Simulation summary

zinc-blende ZnS (F-43m), at 12 GPa
functional: GLLB-SC
average electron effective mass: 0.22 m₀
expt.: ZnS (zincblende, F-43m) at ambient pressure: electron mass 0.34 m_e (average mass at zone centre)

tetragonal ZnAlInSe4 (I-4)
functional: GGA-PBEsol
average electron effective mass: 0.14 m₀

NaSbF6 (Fm-3m), +3% uniaxial strain along [111]
functional: TPSS
average electron effective mass: 0.97 m₀

rhombohedral NaNCO (R3m), biaxially strained by +1.5% in the (0001) plane, cell otherwise fixed
functional: r²SCAN
average electron effective mass: 0.64 m₀

zincblende boron phosphide, -4.5% isotropic strain within the (111) plane
functional: WC
average electron effective mass: 0.35 m₀
expt.: unstrained BP (zincblende, F-43m): electron mass 0.67 m_e (300 K)

zincblende silicon carbide, uniaxial [110] strain of +1.2%
functional: GFN1-xTB (tight binding)
remark: doubtful: the result may have an error that comes from the set-up or the analysis
average electron effective mass: 0.43 m₀
expt.: unstrained SiC (3C, F-43m): electron mass 0.32 m_e (conductivity)

Rb2PtC2 (P-3m1), +3% biaxial strain in the (0001) plane, other dimensions held
functional: GGA-PBEsol
average electron effective mass: 0.26 m₀

NaCl-type barium telluride, +2% isotropic strain within the (001) plane
functional: GGA-PBEsol
remark: doubtful
average electron effective mass: 0.36 m₀

zinc-blende AlAs (F-43m)
functional: LDA
average electron effective mass: 0.31 m₀
expt.: electron mass 0.71 m_e (zinc blende, density-of-states)

CaMg2Sb2 (P-3m1)
functional: GLLB-SC
average electron effective mass: 0.32 m₀

O3-NaRhO2, -4.5% isotropic strain within the (0001) plane
functional: GGA-PBEsol
average electron effective mass: 0.72 m₀

Ba3PbSe4 (Pm-3m)
functional: LDA
average electron effective mass: 0.18 m₀

B2NP (P-4m2), -1% biaxial strain in the (001) plane
functional: GGA-PBEsol
remark: doubtful
average electron effective mass: 0.31 m₀

rock-salt SrSe (Fm-3m), +0.75% uniaxial strain along [001]
functional: optB86b-vdW
remark: doubtful
average electron effective mass: 0.39 m₀

rutile magnesium fluoride, uniaxial [001] strain of +2%
functional: GGA-PBE
average electron effective mass: 0.53 m₀

KO3Cl phase II (R3m)
functional: r²SCAN
average electron effective mass: 1.05 m₀

trigonal SnCdZnTe3 (P3m1)
functional: GGA-PBEsol
average electron effective mass: 0.42 m₀

tetragonal ordered Cd0.5Zn0.5S (P-4m2), pressure: 0.5 GPa
functional: PBEsol+D3(BJ)+SOC
average electron effective mass: 0.14 m₀

stishovite (silica) (P42/mnm)
functional: r²SCAN
average electron effective mass: 0.44 m₀
expt.: SiO2 (amorphous): electron mass 0.5 m_e (film, tunnelling effective mass, thermally grown thin oxide, Fowler-Nordheim tunnelling)

GeSi3 (P3m1), +1.6% biaxial strain in the (0001) plane
functional: GFN1-xTB (tight binding)
average electron effective mass: 0.31 m₀

trigonal ScAl2N3 (P3m1)
functional: GGA-PBE
average electron effective mass: 1.09 m₀

rhombohedral germanium telluride, +1.6% isotropic strain within the (0001) plane
functional: SCAN
average electron effective mass: 0.40 m₀

GaP (gallium phosphide), biaxially strained by -2.25% in the (001) plane, cell otherwise fixed
functional: r²SCAN
average electron effective mass: 0.31 m₀
expt.: GaP (F-43m): electron mass 0.25 m_e (n-type, cyclotron mass, B along [100], pulsed-field cyclotron resonance)

cubic ordered Rb0.25Li0.75I (Pm-3m)
functional: GGA-PBEsol
average electron effective mass: 0.31 m₀

CuPt-type In0.5Ga0.5P
functional: GGA-PBEsol
average electron effective mass: 0.08 m₀
expt.: In0.5Ga0.5P (partially ordered, R3m): electron mass 0.08 m_e (film, from linear shift of interface free-electron to acceptor line in GaAs/In0.5Ga0.5P heterostructure, magneto-photoluminescence)

trigonal BeZnS2 (P3m1), uniaxial [0001] strain of +1%
functional: LDA (VWN)
average electron effective mass: 0.47 m₀

ScInN2 (P-4m2), +0.5% biaxial strain in the (001) plane
functional: rSCAN
average electron effective mass: 0.28 m₀

tetragonal B3N2P (I-4m2)
functional: GFN1-xTB (tight binding)
average electron effective mass: 1.35 m₀

rhombohedral BeHgS2 (R3m), uniaxial [0001] strain of +3.6%
functional: GGA-PBE
average electron effective mass: 0.13 m₀

rhombohedral AgNCO (R3m)
functional: TASK
average electron effective mass: 0.68 m₀

rhombohedral ordered Ge0.5Si0.5C (R3m), biaxially strained by +2.4% in the (0001) plane, cell otherwise fixed
functional: GFN1-xTB (tight binding)
average electron effective mass: 0.35 m₀

cubic boron arsenide, biaxially strained by +1.6% in the (111) plane, cell otherwise fixed
functional: GGA-PBE
average electron effective mass: 0.30 m₀